r2SCAN+U predicts that CuBe4O4F (P-3m1) (temperature: 300, grain: 20) has a lattice thermal conductivity along the most conductive direction at 300 K (BTE, r2SCAN+U) of 138.65 W/mK, a r2SCAN+U BTE mean phonon thermal conductivity at 300 K neglecting phonon-isotope scattering of 109.90 W/mK, a Γ_4ph/Γ_total of heat-carrying phonons at 300 K (r2SCAN+U, BTE) of 6.6 %, a mean free path at which the normalized cumulative κ_ph reaches 0.5 at 300 K in r²SCAN+U BTE calculations of 58.2 nm, a κ_ph,a (300 K, r2SCAN+U BTE) of 138.65 W/mK and a b-axis κ_L at 300 K from the phonon BTE with r2SCAN+U of 138.65 W/mK.
r2SCAN+rVV10 predicts that SrZnO2 (Pnma) has a net magnetization of 0.0 Bohr magnetons per atom.
r2SCAN predicts that the (312) surface of Ag2AuGe2Si3P6 (I-42m) (remark: may be polar) has a surface energy γ of 1.1 J m⁻².
r2SCAN+rVV10 gives InBi3 (P-3m1) a theoretical density of 9.04 g/cm3, an energy above the convex hull of competing phases of 32 meV/atom, an E_coh per atom of 2.56 eV atom⁻¹ and a D(E_F) of 0.14 per eV per atom.
r2SCAN predicts that NiGe2 (Fm-3m) has a spin polarization P of the electric current (P < 0 for minority spin) of 0.00 %, a minimum directional plasma frequency of 6.59 eV, a largest principal value of the plasma frequency tensor of 6.59 eV, a resistivity scaling figure of merit ρ_0 × λ of 10.3 10⁻¹⁶ Ω m², a product of bulk resistivity and mean free path along the most favourable axis of 10.3 10⁻¹⁶ Ω m² and a ρ_0λ along the worst transport axis of 10.3 10⁻¹⁶ Ω m².
r2SCAN predicts that the (100) surface of TiP2O7 (Pa-3) has a surface energy γ of 0.8 J m⁻².
r2SCAN predicts that Mg2Ni9Ge8 (P6/mmm) has a mean atomic volume of 13 Å³ per atom.
r2SCAN predicts that Ti6CuCd (Pm-3) has a bulk modulus of 112 GPa.
r2SCAN gives LaRuB4 (Pbam) a net magnetization of 0.0 Bohr magnetons per atom.
r2SCAN, at 300 K with vibrations gives NaN3 (Pa-3) a phonon-corrected volume V at 300 K from the r2SCAN meta-GGA of 14.30 Å³ per atom.
r2SCAN+rVV10 gives Li17Mg5Pd7Ge7Te4 (R3m) a mean atomic volume of 16 Å³ per atom.
r2SCAN, for the best-conducting or the mean polarisation gives Co3GeSi5 (Imm2) (remark: above a zero of ε1 at 1.84 eV that is too damped to count) an energy of the lowest-lying plasmon mode for the most conducting or the mean polarization of 21.52 eV.
HSE06 gives Ba3Mg4Cd2As6 (I4/mmm) (carriers: both) a smallest HSE06 direct gap between the top two valence bands near the band edge of 0.13 eV, an electron–hole directional contrast (HSE06) of 57.2 and an averaged effective mass of the heavier carrier type with the HSE06 hybrid functional of 0.55 m0.
r2SCAN+rVV10 gives K2Sr6Cd7Ge39 (R3) a net magnetization of 0.0 Bohr magnetons per atom.
PBEsol gives V2CrFe (Fm-3m) a ΔH_f of -0.2 eV atom⁻¹.
HSE06 with spin-orbit coupling where it matters, at 300 K gives SiTe (Cmc21) a density of states effective mass of holes calculated with the HSE06 hybrid functional of 1.25 m0.
r2SCAN gives InS (P31m) a bulk modulus of 47 GPa.
r2SCAN gives Li2Si3O7 (Cmc21) a bulk modulus of 65 GPa.
r2SCAN predicts that LiCu2S2 (I-42d) has a theoretical density of 4.28 g/cm3, an energy above the convex hull of competing phases of 28 meV/atom, an E_coh per atom of 3.67 eV atom⁻¹ and a D(E_F) of 0.50 per eV per atom.
r2SCAN predicts that NaTaWSi4O14 (Pc) has a modulus of rigidity of 46 GPa and a Young's modulus of elasticity of 111 GPa.
r2SCAN predicts that the (102) surface of DyNiSb2 (P4/nmm) (spin-restricted) has a work function Φ of 4.4 eV.
r2SCAN gives the (111) surface of Ni5Si3 (C2/c) (spin-restricted) a work function Φ of 5.0 eV.
rev-vdW-DF2 predicts that ScS2 (R3m) has a calculated minimum vertical gap between the valence and conduction bands of 0.47 eV.
r2SCAN predicts that LaSb (P-6m2) has a theoretical density of 6.01 g/cm3, an energy above the convex hull of competing phases of 241 meV/atom and a D(E_F) of 0.04 per eV per atom.
As measured, TiO2 (phase not stated) has a formation enthalpy of -938.7 kJ/mol (298 K). HSE06 predicts that TiO2 (Pbcn) has a ΔH_f of -3.2 eV atom⁻¹.
HSE06 predicts that BeGaAsTe (P3m1) (carriers: electrons) has a min[E_CB2(k) − E_CB1(k)] for k near the CBM (HSE06, up to 5 eV) of 0.59 eV.
r2SCAN gives Ti6Ge2N9 (P-3m1) a ΔH_f of -1.4 eV atom⁻¹.
r2SCAN gives Ti3TcO (P4/mmm) a net magnetization of 0.0 Bohr magnetons per atom.
r2SCAN gives Fe2OsTe6 (P-31m) a modulus of rigidity of 85 GPa and a Young's modulus of elasticity of 202 GPa.
r2SCAN gives LiGaGeO4 (P4122) a modulus of rigidity of 93 GPa and a Young's modulus of elasticity of 237 GPa.
r2SCAN+rVV10 predicts that the (11-1) surface of Cs3AsTe3 (P21/c) has a surface energy γ of 0.2 J m⁻².
Experimentally, MgTiO3 (R-3) has a density of 3.896 g/cm³ (geikielite, ilmenite type, 299 K, X-ray diffraction). r2SCAN+U predicts that geikielite (MgTiO3) (R-3) has a theoretical density of 3.89 g/cm3.